DFT results

PbHg4Se5 (space group Imm2, orthorhombic), on the lattice of PbHg4S5 / hybrid DFT (HSE06) / mean nearest-neighbor separation: 2.583 Å / mean Se-site bond distance (CN = 4): 2.660 Å
Rb2AcYTe2S2 (space group P2/m, monoclinic) / DFT (LDA) (remark: doubtful) / average electron effective mass: 0.47 m_e
GeSi3 (space group R3m), +0.8% biaxial strain in the (0001) plane / vdW-DF3-opt1 / E(ε) − E(0): 1.651 meV atom⁻¹ / average of the two in-plane principal stresses (tension taken as positive): 1.581 GPa
YNi2In4 (space group I4/mmm) / SevenNet-l3i5 (machine-learned potential) / formation energy: -0.1 eV per atom